Simulation summary

Q: What does r²SCAN give for Hf3ZrZn8 (P3m1)?
A: The magnetization M is 0.35 Bohr magnetons per atom.

Q: What does r²SCAN give for ScZrTi$_{2}$Bi$_{2}$ (I4mm)?
A: The magnetization M is 0.00 Bohr magnetons per atom.

Q: What does r²SCAN give for CoPdRhS$_{4}$ (Imma)?
A: The magnetization M is 0.00 Bohr magnetons per atom.

Q: What does r²SCAN+rVV10 give for Rb$_{2}$OsBr$_{4}$Cl$_{2}$ (C2/m)?
A: The magnetization M is 0.00 Bohr magnetons per atom.

Task: estimate the r²SCAN result for La$_{5}$Mg$_{3}$ (Cmmm).
Answer: magnetization M 0.19 Bohr magnetons per atom

Q: What does r²SCAN give for GaIr$_{2}$O$_{6}$ (P321)?
A: The magnetization M is 0.00 Bohr magnetons per atom.

Q: What does r²SCAN+U give for CaCr$_{2}$HfO$_{6}$ (R3)?
A: The magnetization M is 0.00 Bohr magnetons per atom.

Task: estimate the r²SCAN result for Cr$_{2}$Sb$_{3}$ (C2/m).
Answer: magnetization M 0.00 Bohr magnetons per atom